DFT results

formula	space group	case	theory	result
ZrAg5	C2/m, #12	point defect Au_Ag (next to 12 Ag), 1 in 30	r²SCAN+SOC	near-Fermi-level density of states (DOS, window half-width ≈ 0.4 eV) 0.426 states/eV per atom
PdCuIn4	I422, #97	point defect V_Cu^{0}, 24-atom cell	mBEEF	near-Fermi-level density of states (DOS, window half-width ≈ 0.4 eV) 0.400 states/eV per atom
SnZnSeTe	P63mc, #186	two-dimensional crystal, 2 layers	sX-LDA	theoretical minimum direct band gap 1.389 eV
hafnium germanate	C2/c, #15	point defect V_O^{0}, 24-atom cell, from the pure elements	DFT-r2SCAN	defect formation energy 4.46 eV
Mg2Cd4Zn2PTe7	Cm, #8	close pair	DFT-r2SCAN	shortest P–P distance 4.099 Å
Ga4AlAs5	Cm, #8	(010) surface plane, 6.0 Å film	DFT-r2SCAN	ionization energy 5.34 eV
BaZrWN4	P21/m, #11	-	DFT-HSE06	a 5.769 Å; length of lattice vector b 5.907 Å; length of lattice vector c 7.363 Å
Ti4VO8	C2/m, #12	point defect Co_Ti (site 3 of 3), 1 in 8	DFT-r2SCAN	a 9.988 Å; length of lattice vector b 5.858 Å; length of lattice vector c 5.748 Å; average distance from the dopant site to its 6 nearest neighbors 2.067 Å; relative change in volume per atom -0.859 %
SrLuCuSe3	Cmcm, #63	point defect S_Se (5-fold site), 1 in 18	r²SCAN+D3(BJ)-ATM	substitutional energy -0.38 eV
Y3CuO6	P-1, #2	(110) surface plane, 5.8 Å film	DFT-HSE06	surface energy 0.88 J/m²
copper germanide	P63/mmc, #194	point defect Ni_Cu, 1 in 18	DFT-HSE06	near-Fermi-level density of states (DOS, window half-width ≈ 0.4 eV) 0.241 states/eV per atom
Ba6NiAu	P-31c, #163	(11-20) surface plane, 7.7 Å film	DFT-r2SCAN	WF 2.28 eV
LaZnAl	Pnma	-	vdW-DF3-opt1	near-Fermi-level density of states (DOS, window half-width ≈ 0.4 eV) 0.591 states/eV per atom
Cr2InSe4	I41/amd	Cd substituting for In, 1 in 4	SCAN+rVV10	near-Fermi-level density of states (DOS, window half-width ≈ 0.4 eV) 0.293 states/eV per atom; spin polarization near the Fermi level 50.36 %; net spin magnetic moment per cell 25.83 Bohr magnetons; max. atomic spin moment ms 3.278 Bohr magnetons
PtPd2Ni5	Pmm2, #25	point defect V_Ni^{0} (site 5 of 5), 32-atom cell	r²SCAN+rVV10	max. atomic spin moment ms 0.998 Bohr magnetons
Ti3Nb3Al10	Cmmm, #65	point defect V_Ti^{0} (next to 8 Al and 4 Ti), 32-atom cell, from the pure elements	DFT-r2SCAN	defect formation energy 1.88 eV
YSc2Rh3	P4/mmm, #123	point defect V_Rh^{0} (13-fold site), 24-atom cell, from the pure elements	r²SCAN+SOC	defect formation energy 2.18 eV
NbMnRuIr	F-43m	neutral Nb-on-Ru antisite, 32-atom cell	DFT-PBEsol	near-Fermi-level density of states (DOS, window half-width ≈ 0.4 eV) 0.564 states/eV per atom; spin polarization near the Fermi level 25.41 %; net spin magnetic moment per cell 35.18 Bohr magnetons; max. atomic spin moment ms 3.637 Bohr magnetons
BaCuSe2	P4/nmm, #129	(001) surface plane, 9.4 Å film	MS1	WF 4.70 eV
Fr3OI	P63/mmc, #194	-	DFT-PBEsol	isotropic shear modulus μ (Hill approximation) 5.68 GPa; Hill Young's modulus EH 14.57 GPa; elastic constant C11 21.12 GPa; elastic constant C12 7.00 GPa; elastic constant C13 3.72 GPa
SrNiCu2	R-3m, #166	(10-10) surface plane, 5.9 Å film	PET-OMat-S (machine-learned potential)	surface energy 1.21 J/m²
SbAt3	R-3, #148	-	DFT (LDA)	average volume per atom 40.5 A^3/atom
FePSe	P21/c, #14	(001) surface plane, 10.6 Å film	DFT (LDA)	ionization energy 5.33 eV
In4NP2As	Amm2, #38	point defect V_As^{0}, 32-atom cell, from the pure elements	MACE-MPA-0 (machine-learned potential)	defect formation energy 1.24 eV
TaCoNi2	-	(100) slab, about 7 Å thick, with Mn for the outermost Co	DFT-PBEsol	theoretical band-gap energy 0.00 eV
RaRhF6	R-3m	(11-20) surface, 7.6 Å film	DFT-r2SCAN	max. atomic spin moment ms 0.631 Bohr magnetons
FeSbTe	P21/c, #14	(001) surface plane, 5.9 Å film	DFT (LDA)	max. atomic spin moment ms 1.885 Bohr magnetons
B2 PtAl	-	-	DFT (LDA)	average volume per atom 14.0 A^3/atom
SrLa5Ag6	-	(010) slab, about 8 Å thick ({110} on the underlying cubic axes), with Au for the outermost Ag	DFT-PBEsol	near-Fermi-level density of states (DOS, window half-width ≈ 0.2 eV) 1.029 states/eV per atom
scheelite-type BaWO4	I41/a	Fe substituting for W, 1 in 4	DFT-r2SCAN	net spin magnetic moment per cell 2 Bohr magnetons; max. atomic spin moment ms 1.350 Bohr magnetons
RuAl2	I4/mmm	Sb substituting for Al, 1 in 32	PBEsol+DMFT	maximum dynamically screened moment of a d shell in the paramagnetic state 0.157 Bohr magnetons; largest instantaneous d-shell magnetic moment 1.403 Bohr magnetons
low-temperature orthorhombic lanthanum cuprate	-	point defect Ir_Cu, 1 in 4	DFT-r2SCAN	near-Fermi-level density of states (DOS, window half-width ≈ 0.4 eV) 0.110 states/eV per atom